First-principles data

According to optB88-vdW, PbC5 (space group P3m1, No. 156) has a density of electronic states g(E) within roughly 0.2 eV on either side of the Fermi level of 0.167 states/eV per atom.
At the revPBE level, HfZrWSe6 (space group P3m1, No. 156) shows a density of electronic states g(E) within roughly 0.2 eV on either side of the Fermi level of 0.254 states/eV per atom.
At the r²SCAN level, AgCu2Sn (space group R-3m, No. 166) (at a pressure of 3 GPa) shows a density of electronic states g(E) within roughly 0.2 eV on either side of the Fermi level of 0.212 states/eV per atom.
According to PBEsol, SnGe (space group R-3m, No. 166) has a density of electronic states g(E) within roughly 0.2 eV on either side of the Fermi level of 0.177 states/eV per atom and a mean Fermi speed of 5.297 10⁵ m/s.
At the PBEsol level, AgCu2Al2 (space group R3m) shows a density of electronic states g(E) within roughly 0.2 eV on either side of the Fermi level of 0.307 states/eV per atom, an orientationally averaged unscreened plasma frequency of 7.046 eV, an unscreened plasma energy in the basal plane of 7.046 eV, a ħω_p,c of 7.046 eV, a ρ_0λ averaged over transport directions of 9.999 10⁻¹⁶ Ω m² and a ρλ figure of merit for basal-plane transport of 9.365 10⁻¹⁶ Ω m².
At the LDA (VWN) level, TaZrCN (space group R3m) shows a density of electronic states g(E) within roughly 0.2 eV on either side of the Fermi level of 0.298 states/eV per atom and a mean Fermi speed of 7.601 10⁵ m/s.
At the PBE+D3 level, CdIn2SnO6 (space group P-6m2, No. 187) shows a density of electronic states g(E) within roughly 0.2 eV on either side of the Fermi level of 0.101 states/eV per atom.
At the PBEsol level, HfSnSe4 (space group Cmmm, No. 65) shows a density of electronic states g(E) within roughly 0.2 eV on either side of the Fermi level of 0.220 states/eV per atom.
At the PBE+D3(BJ) level, InVP2Br2 (space group P-6m2, No. 187) shows a density of electronic states g(E) within roughly 0.2 eV on either side of the Fermi level of 0.579 states/eV per atom.
At the PBE+SOC level, SiSn (space group Cm) (+1.5% uniaxial strain along [010], other dimensions held) shows a density of electronic states g(E) within roughly 0.2 eV on either side of the Fermi level of 0.064 states/eV per atom.
At the AM05 level, AlB2-type titanium diboride (space group P6/mmm, No. 191) shows a density of electronic states g(E) within roughly 0.2 eV on either side of the Fermi level of 0.128 states/eV per atom.
At the LDA+U level, Nd2MnO4 (space group I4/mmm) (on the lattice of Nd2CuO4) (remark: doubtful: the cells may be in different spin or electronic states, so their differences needn't come from the stated change) shows a density of electronic states g(E) within roughly 0.2 eV on either side of the Fermi level of 1.617 states/eV per atom, a spin polarization near the Fermi level of 44.65 % and a maximum local spin moment of 3.411 μB.
At the PBEsol level, a two-dimensional structure of HfTaSSe3 (both in-plane lattice constants changed by -0.8%) shows a density of electronic states g(E) within roughly 0.2 eV on either side of the Fermi level of 0.329 states/eV per atom, an energy difference ΔE with respect to the unstrained lattice of 1.459 meV atom⁻¹ and an avg. in-plane σ_2D (tension > 0) of -0.827 N/m.
At the LDA level, RhPtAl2 (space group P4/mmm, No. 123) shows a density of electronic states g(E) within roughly 0.2 eV on either side of the Fermi level of 0.391 states/eV per atom and a mean Fermi speed of 5.988 10⁵ m/s.
At the LDA level, FeNiP2Br2 (space group Pm, No. 6) (at a pressure of 6 GPa) shows a density of electronic states g(E) within roughly 0.2 eV on either side of the Fermi level of 0.531 states/eV per atom.
At the PBEsol level, PtPdSi2 (space group Pmc21, No. 26) shows a density of electronic states g(E) within roughly 0.2 eV on either side of the Fermi level of 0.259 states/eV per atom.
At the PBE level, MnCoSn2O6 (space group R3) (+1.5% biaxial strain in the (0001) plane) (remark: not the ground state; doubtful) shows a density of electronic states g(E) within roughly 0.2 eV on either side of the Fermi level of 0.837 states/eV per atom, a spin polarization near the Fermi level of -60.59 % and an energy difference ΔE with respect to the unstrained lattice of 24.69 meV atom⁻¹.
At the PBEsol level, LaLi6Sc (space group R-3m, No. 166) shows a density of electronic states g(E) within roughly 0.2 eV on either side of the Fermi level of 1.280 states/eV per atom.
At the r²SCAN level, InH2F (space group P4/mmm) (-0.75% uniaxial strain along [001]) shows a density of electronic states g(E) within roughly 0.2 eV on either side of the Fermi level of 0.056 states/eV per atom, an energy difference ΔE with respect to the unstrained lattice of 0.749 meV atom⁻¹ and a uniaxial normal stress (compression negative) of -1.845 GPa.
According to r²SCAN, Zr2TaNbN4 (space group P-6m2) (+1.5% biaxial strain in the (11-20) plane, other dimensions held) has a density of electronic states g(E) within roughly 0.2 eV on either side of the Fermi level of 0.389 states/eV per atom.
At the PBEsol level, Cu2ZnPbO4 (space group P-3m1, No. 164) (remark: doubtful) shows a density of electronic states g(E) within roughly 0.2 eV on either side of the Fermi level of 0.654 states/eV per atom.
According to r²SCAN, hexagonal tungsten carbide (space group P-6m2, No. 187) has a density of electronic states g(E) within roughly 0.2 eV on either side of the Fermi level of 0.133 states/eV per atom.
At the rev-vdW-DF2 level, CdSnPCl (space group P3m1, No. 156) shows a density of electronic states g(E) within roughly 0.2 eV on either side of the Fermi level of 0.191 states/eV per atom.
At the LDA level, TiTaNbN3 (space group Imm2, No. 44) ((010)-plane biaxial strain: +2.4%) shows a density of electronic states g(E) within roughly 0.2 eV on either side of the Fermi level of 0.430 states/eV per atom, an energy difference ΔE with respect to the unstrained lattice of 26.13 meV atom⁻¹ and an average in-plane stress (tensile positive) of 16.21 GPa.